Q: What does r²SCAN+rVV10 give for RbKAuAs (Ama2, no. 40)?
A: The magnitude of the K quadrupole coupling constant is 1.48 MHz, the frequency of the uppermost K NQR line is 0.802 MHz, the V_zz(As) is -10.0 ×10²¹ V/m², the EFG asymmetry (As) is 0.05, the magnitude of the As quadrupole coupling constant is 75.4 MHz and the frequency of the uppermost As NQR line is 37.7 MHz.

Task: estimate the r²SCAN+U result for CaMnRuO6 (P312).
Answer: magnitude of the Mn quadrupole coupling constant 5.05 MHz, frequency of the uppermost Mn NQR line 1.51 MHz, V_zz(Ru) -0.79 ×10²¹ V/m², EFG asymmetry (Ru) 0.00, magnitude of the Ru quadrupole coupling constant 8.79 MHz and frequency of the uppermost Ru NQR line 2.64 MHz

Q: What does r²SCAN give for ordered YZnIn0.5Al0.5 (Cm, no. 8)?
A: The magnitude of the Al quadrupole coupling constant is 8.67 MHz and the frequency of the uppermost Al NQR line is 2.60 MHz.

Task: estimate the r²SCAN result for Ba2PdZn6 (P-3m1, no. 164).
Answer: magnitude of the Pd quadrupole coupling constant 14.1 MHz, frequency of the uppermost Pd NQR line 4.22 MHz, V_zz(Zn) -4.27 ×10²¹ V/m², EFG asymmetry (Zn) 0.11, magnitude of the Zn quadrupole coupling constant 12.6 MHz and frequency of the uppermost Zn NQR line 3.77 MHz

Q: What does r²SCAN give for TaCrB3 (Cmcm, no. 63)?
A: The magnitude of the Cr quadrupole coupling constant is 8.58 MHz and the frequency of the uppermost Cr NQR line is 4.83 MHz.

Q: What does r²SCAN+rVV10 give for SrCuInTe3 (P2_1/m, no. 11)?
A: The magnitude of the Cu quadrupole coupling constant is 8.14 MHz, the frequency of the uppermost Cu NQR line is 4.50 MHz, the V_zz(In) is -7.58 ×10²¹ V/m², the EFG asymmetry (In) is 0.13, the magnitude of the In quadrupole coupling constant is 141 MHz and the frequency of the uppermost In NQR line is 23.5 MHz.

Task: estimate the r²SCAN result for MgZr6N (P-1, no. 2).
Answer: magnitude of the N quadrupole coupling constant 0.484 MHz and frequency of the uppermost N NQR line 0.468 MHz

Task: estimate the r²SCAN result for Sr2Zn3AlGe4 (P-4m2, no. 115).
Answer: magnitude of the Al quadrupole coupling constant 4.39 MHz and frequency of the uppermost Al NQR line 1.32 MHz

Q: What does r²SCAN+rVV10 give for Cs2BeHfSe4 (Fddd)?
A: The magnitude of the Be quadrupole coupling constant is 0.096 MHz, the frequency of the uppermost Be NQR line is 0.048 MHz, the V_zz(Hf) is -12.4 ×10²¹ V/m², the EFG asymmetry (Hf) is 0.20, the magnitude of the Hf quadrupole coupling constant is 1011 MHz and the frequency of the uppermost Hf NQR line is 216 MHz.

Q: What does r²SCAN+U give for RbCuPdF5 (Pnma, no. 62)?
A: The magnitude of the Cu quadrupole coupling constant is 137 MHz and the frequency of the uppermost Cu NQR line is 68.6 MHz.

Q: What does r²SCAN+U give for RbSrPu2I8 (P2/m, no. 10)?
A: The magnitude of the Sr quadrupole coupling constant is 27.0 MHz and the frequency of the uppermost Sr NQR line is 4.32 MHz.

Task: estimate the r²SCAN+rVV10 result for NpO2Br2 (I4/mmm, no. 139).
Answer: magnitude of the Br quadrupole coupling constant 143 MHz and frequency of the uppermost Br NQR line 71.5 MHz